Crystal; Space group; Case; Functional; Remark; Isotropic ²⁷Al hyperfine coupling a [MHz]; Axial ²⁷Al hyperfine coupling b (A∥ = a + 2b) [MHz]
wurtzite aluminum nitride; P6₃mc; pair made of Si incorporated on the Al sublattice and Zn incorporated on the Al sublattice, charge +1, spin 1/2, about C1 symmetry, nucleus: Al with 4 N at 1.87 to 1.91 Å, 1.91 Å from the atom with the most spin; HSE06; the isotropic part lacks core polarization; -23.0; 0.88
monoclinic hafnium oxide; -; pair made of Al incorporated on the Hf sublattice and Lu incorporated on the Hf sublattice, charge -1, spin 1/2, about C1 symmetry, nucleus: Al with 6 O at 1.85 to 2.16 Å, part of the defect, 1.89 Å from the atom with the most spin; r2SCAN on HSE06 geometries; "this charge is never the stable one; the isotropic part lacks core polarization"; -13.1; 0.73
α-Al2O3; R-3c; Mg on Al's site next to Zr on Al's site, charge -1, spin 1/2, about C1 symmetry, nucleus: Al with 6 O at 1.78 to 2.00 Å, 3.62 Å from the atom with the most spin; DD-PBE0 on HSE06 geometries; the isotropic part lacks core polarization; 23.3; 1.16
diamond (carbon); -; Al–vacancy pair, charge -2, spin 1/2, about C2h symmetry, nucleus: Al with 6 C at 2.00 to 2.02 Å, part of the defect, 2.02 Å from the atom with the most spin; HSE06; the isotropic part lacks core polarization; -75.1; 1.83
hexagonal La2O3; P-3m1; Al on La's site next to N on O's site, charge +2, spin 1/2, on the O site with 4 La at a mean 2.39 Å, about C1 symmetry, nucleus: Al with 3 O at 1.78 Å and 1 N at 1.94 Å, part of the defect, 1.94 Å from the atom with the most spin; DD-PBE0 on HSE06 geometries; the isotropic part lacks core polarization; -24.9; 1.46
monoclinic zirconia; -; pair made of Al incorporated on the Zr sublattice and F incorporated on the O sublattice, charge +1, spin 1/2, on the O site with 3 Zr at a mean 2.09 Å, about C1 symmetry, nucleus: Al with 5 O at 1.85 to 1.98 Å, part of the defect, 2.93 Å from the atom with the most spin; HSE06; "a lower, rearranged state exists; the isotropic part lacks core polarization"; -5.36; 0.46
rutile GeO2; P42/mnm; Al on Ge's site next to Si on Ge's site, charge 0, spin 1/2, about Cs symmetry, nucleus: Al with 6 O at 1.84 to 2.01 Å, part of the defect, 2.01 Å from the atom with the most spin; DD-PBE0 on HSE06 geometries; the isotropic part lacks core polarization; -12.6; 0.91